Calculated properties

formula  symmetry  case  method  remark  result
AgSO3  P21/m  -  LDA  -  electron effective mass 0.91 m_e
HIrSSe  R3m  -  vdW-DF2  -  hole mass (harmonic mean over directions) 1.272 m_e; elastic constant C11 119.0 GPa; elastic constant C12 38.57 GPa; elastic constant C13 13.92 GPa; elastic constant C33 46.57 GPa
PdPtAgAl  I4/mmm  -  HSE06  -  density of states within about 0.2 eV of the Fermi level 0.210 states/eV per atom
La3TlC  Pm-3m  -  rev-vdW-DF2  -  density of states within about 0.2 eV of the Fermi level 0.658 states/eV per atom
La4Au3Ge  Pmm2  -  HISS  -  volume 28 Å³/atom
fluorite-type CoSi2  Fm-3m  +6.75% shear strain between [110] and [001]  GFN1-xTB (tight binding)  without LO-TO splitting  highest zone-center phonon 349 cm-1
PtAgC4N4  Cmcm  -  rVV10  -  volume 18 Å³/atom
Hg3Te2I2  I213  -  PBEsol  -  mean electronic relative permittivity 8.145; long-wavelength refractive index (mean over directions) 2.854; birefringence (extraordinary less ordinary index) 0.000
damiaoite (PtIn2)  -  +1.2% biaxial strain parallel to (111)  LAK  -  density of states within about 0.2 eV of the Fermi level 0.382 states/eV per atom; mean Fermi velocity 11.36 10⁵ m/s; energy relative to the unstrained cell 1.738 meV/atom; mean in-plane stress, positive in tension 1.368 GPa
InAl5AsSb5  P3m1  P = 6 GPa  PBEsol  -  theoretical smallest direct gap 0.778 eV
Ta5V  Cmmm  +0.75% biaxial strain parallel to (010)  HSE06  without LO-TO splitting  highest zone-center phonon 231 cm-1
BaMnSn  P4/nmm  -  HSE06  -  bulk modulus 34 GPa